Simulation summary

According to BEEF-vdW on rev-vdW-DF2 geometries, an ordered monolayer of the carboxylic acid C11H5F17O2 (R-COOH → RCOO* + ½ H2, R = 1H,1H,2H,2H-perfluorodecyl) on bare Re(0001) (3.05 molecules per nm², 1 per cell) (remark: this kind of calculation missed its lab check; such changes were mostly too negative) has a WF shift vs. uncoated substrate of 0.30 eV. At the r2SCAN meta-GGA level, a Ga atom (with a share of the trapped electrons; neighbours O at 1.84, 1.87 and 1.88 Å; nearest metal In at 2.60 Å; 2.95 Å from the defect) at an O vacancy holding one H (charge -1; as H on metal; the missing O was bonded to 3 In and 1 Zn; nearest metals In at 2.0 Å, Zn at 2.2 Å, In at 2.3 Å, In at 2.3 Å and Ga at 3.0 Å) in amorphous indium gallium zinc oxide with an atomic ratio of In:Ga:Zn = 3:1:1 (remark: not checked against measurements; a learned potential made the glass; it may ionize in a larger cell; metals trap two of the electrons, and in HSE06 such forms are almost never as stable as charge +1; includes a lasting rearrangement of the glass; without the cell's charged background, about 0.2 eV higher per unit of positive charge; with the core hole its sign may differ) shows a Ga 1s binding energy shift in the initial-state approximation, relative to the Ga mean in the pristine film of -0.18 eV and an initial-state Ga 1s core-level shift (CLS) from the same atom's binding energy in the pristine structure of -0.34 eV. At the RPBE on r²SCAN geometries level, an extra K atom in amorphous TaB2 (relaxed from the largest voids, mean over sites) (remark: the same calculation in r2SCAN missed its lab check; a learned potential made the glass; single hops understate the barrier to diffusion) shows a minimum single-hop barrier of 1.88 eV and a saddle-point energy of the lowest-barrier hop relative to bulk K of 7.57 eV. According to HSE06 on r²SCAN geometries, an O atom (bonded to 1 In, 1 Ga and 2 Zn; 3.62 Å from the defect) at an O vacancy holding one H (charge -1; as H on metal; the missing O was bonded to 2 Ga and 1 Zn; nearest metals Ga at 1.4 Å, Ga at 2.1 Å, Zn at 2.6 Å, Ga at 2.9 Å and Ga at 3.1 Å) in amorphous indium gallium zinc oxide with an atomic ratio of In:Ga:Zn = 1:2:1 (remark: such values missed their lab check; a learned potential made the glass; it may ionize in a larger cell; metals trap two of the electrons, and in HSE06 such forms are almost never as stable as charge +1; the sign means little, as η is near 1) has a ¹⁷O quadrupole coupling C_Q (eQV_zz/h) of 2.27 MHz.